AM05 gives the Mg-Rh-Ag compound Mg<sub>4</sub>RhAg (P4/mmm) (remark: doubtful: it includes the strain energy of another functional's geometry) a formation enthalpy of -0.25 eV atom⁻¹.